Simulation summary

Formula, Symmetry, System, Theory, Remark, Result
alpha-Bi₂Mo₃O₁₂, -, interstitial H atom, DD-RSH-CAM, -, transition level above valence band (+1/0) 3.22 eV; transition level below conduction band (+1/0) 1.25 eV
InGa7As8, F-43m, "(100) surface, ending in half a plane of Ga over 4 As", r2SCAN, -, outer atoms move out from slab middle (Ga) -1.16 Å
Mg2Cd3TeS4, I-4m2, interstitial H, HSE06, -, transition level above valence band (+1/-1) 1.23 eV; transition level below conduction band (+1/-1) 0.54 eV
SnO₂, -, "vacancy-mediated F diffusion on the O sublattice, rutile, 3+ charge state", RPA+ on HSE06's orbitals, "The guest and the vacancy have formal charges of one sign, so they may repel, and be kept together only by the definition; this method missed its lab check", migration barrier (in all three dimensions) 1.49 eV